Computed values

Within HSE06 hybrid DFT, Mn6O5F7 (space group No. 5) is found to have a calculated electronic band gap of 0.43 eV.
Ca3GaAlGe2 (space group Imm2) was studied in r2SCAN meta-GGA, where its Al quadrupolar coupling magnitude equals 4.29 MHz and its max. NQR freq. (Al) equals 1.16 MHz.
The 119Sn Mössbauer spectrum of CaSnF6 (space group No. 148) was studied in r2SCAN meta-GGA, where its isomeric shift of Sn referred to CaSnO3 or SnO2 equals -0.37 mm/s, its quadrupole splitting ΔEQ of Sn equals 0.03 mm/s, its Vzz at the Sn nucleus equals -0.41 ×10²¹ V/m² and its Sn-site field-gradient asymmetry parameter equals 0.00.
Within r2SCAN meta-GGA, Ta9Nb2 (space group C2/m) is found to have an occupation n_5d per Ta atom of 4.0, an occupied Ta 5d band center relative to the Fermi level of -1.69 eV, an occupation n_4d per Nb atom of 4.4 and an occupied Nb 4d band center relative to the Fermi level of -1.70 eV.
Cs4TeO5 (space group No. 79) was studied in r2SCAN meta-GGA, where its shortest Te–O distance equals 1.86 Å and its shortest Cs–O distance equals 2.94 Å.
Within r2SCAN meta-GGA, La2AuZnSi2 (space group No. 187) is found to have a total spin magnetic moment with spin-orbit coupling of 0.42 μB per formula unit.
Within r2SCAN meta-GGA, La3Ag3In8 (space group Immm) is found to have a real relative permittivity (n² − k²) at 633 nm of -4.3 and an imaginary part of the relative permittivity at 633 nm of 26.
Ru2HfIn (space group P4/mmm) was studied in r2SCAN meta-GGA, where its bare conduction-electron plasma energy Ep equals 4.65 eV, its lowest bare plasma energy over all polarisations equals 4.18 eV, its lowest-energy plasmon equals 16.65 eV, its total solar absorptance of an opaque surface equals 51 %, its luminous transmittance of a 10 nm thick film equals 26 % and its width of the hyperbolic frequency range equals 0.00 eV.
LaIrIn (space group No. 12) was studied in r2SCAN meta-GGA, where its volume equals 24.3 A^3/atom.
Al(HPO4)(H2PO4)·4H2O (space group P21) was studied in r²SCAN+rVV10 shifted to the HSE06 gap, where its direct absorption onset at α = 1 μm⁻¹ equals 8.58 eV, its calculated absorption threshold measured from the band-gap energy equals 0.91 eV, its direct absorption onset at α = 10 μm⁻¹ equals 9.39 eV, its 589 nm absorption coefficient due to k-conserving transitions equals 0.00 per μm and its theoretical maximum power conversion efficiency of a 0.5 μm thick solar cell from direct absorption equals 0.0 %.
Within r²SCAN+rVV10, Na2BaPuCl8 (space group No. 10) is found to have an electron effective mass m* of 9.40 m_0.
Within r²SCAN+rVV10, KSn2Cl5 (space group No. 140) is found to have a Vzz at the K nucleus of 0.45 ×10²¹ V/m², a K-site field-gradient asymmetry parameter of 0.00, a K quadrupolar coupling magnitude of 0.658 MHz, a max. NQR freq. (K) of 0.329 MHz, a Vzz at the Sn nucleus of 13.7 ×10²¹ V/m² and a Sn-site field-gradient asymmetry parameter of 0.76.